First-principles data

gas-phase reaction Pt(CO)3 → Pt(CO)2 + CO / ωB97M-V//PBE0-D3(BJ) (remark: not checked against measurements) / bond dissociation enthalpy at 298 K 81.9 kJ/mol / Gibbs energy of reaction at 298 K and 1 bar 38 kJ/mol / Gibbs energy of reaction at 500 K and 1 bar 8 kJ/mol / Gibbs energy of reaction at 700 K and 1 bar -23 kJ/mol